Compound; Space group; System; Method; Remark; Result
bare (111) face of Cu2O; -; "C atom (in C2H5; bonded to 3 H and C) of reacted GaEt3 (split into C4H10Ga (on O) and C2H5CuO (with CuO from the slab, with no bond to the surface)), adsorption density 0.81 nm⁻²"; HSE06 ΔSCF on r²SCAN+rVV10 geometries; "not checked against measurements; another termination may be more stable; the surface is metastable, as it has a lower form; includes a rearrangement of the slab; other products may be lower"; C 1s BE shift from TEGa vapor (reference atom: C bonded to 3 H and C) -0.73 eV
ferroelectric orthorhombic HfO2; -; N substituting for O (N_O), at the O site with 3 Hf neighbors (average distance 2.10 Å), spin moment 0 μB in the +3 charge state and 1 μB in the +2 charge state; HISS; "it has rearranged away from the named sites; a lower electronic state was found; such values missed their lab check"; "vertical emission energy for radiative electron capture at charge state +3 0.66 eV; vertical hole photoionization energy of the defect in charge state +3 6.31 eV"
diffusion of the interstitial C along the (103)[010] symmetric tilt grain boundary in C11b WSi2; -; -; GGA-PBEsol; not checked against measurements; "migration energy along [010] 2.23 eV; migration energy along [-301] 2.92 eV; lowest activation energy for migration along the boundary minus that in the bulk 1.31 eV; migration barrier in the easiest direction minus the bulk's, plus the segregation energy -1.32 eV"
low quartz (SiO2); -; C–vacancy complex (C_Si–v_O), N↑ − N↓ equivalent to 0 μB at q = +2 and 1 μB at q = +1, higher-lying local minimum at q = +1; HSE; "one charge is never the lowest (negative U); an unsure charge correction"; "(2+/+) thermodynamic transition level above the valence band edge 4.46 eV; (2+/+) thermodynamic transition level below the conduction band edge 3.36 eV"
short-circuited Rh(111)/Hf0.5Zr0.5O2(111)/Rh(111) capacitor with the film in the ferroelectric Pca2_1 phase; -; 6 cation planes thick, ordered alloy, fcc Rh strained to fit the film, abrupt single-domain model, polarization counted from cubic fluorite, with 1/2 O removed for each outermost cation at its top interface; r²SCAN+rVV10; "not checked against measurements; such voltages were far off in lab checks, mostly with the wrong sign"; built-in voltage Vbi (top minus bottom electron barrier, D = 0) -0.23 V
wurtzite AlN; P63mc; Y on Al's site next to Zn on Al's site, charge 0, spin 1/2, about Cs symmetry; DD-PBE0 on HSE06 geometries; -; "spin population summed over all Al atoms 0.00 electrons; spin population summed over all N atoms 0.94 electrons; spin population summed over all Y atoms 0.03 electrons; spin population summed over all Zn atoms 0.03 electrons"
oxygen vacancy (V_O) in amorphous indium gallium zinc oxide with In:Ga:Zn = 2:1:1; -; realization no. 2 of the 171-atom cell, electron chemical potential at the CBM, atomic reference ½O2; HSE06 (relaxed in HSE06); "a learned potential made the glass; not checked against measurements"; formation energy E^f[X^q] of the lowest-energy site, q = +2 1.74 eV
GeH4/GaN(0001) with OH and H2O on the top-layer Ga atoms in a 3:1 ratio; -; non-dissociative adsorption, θ = 0.95 nm⁻²; r²SCAN+rVV10; "not checked against measurements; the slab has an unscreened polarization field; the surface is metastable, as it has a lower form"; adsorption energy (negative if bound) -0.22 eV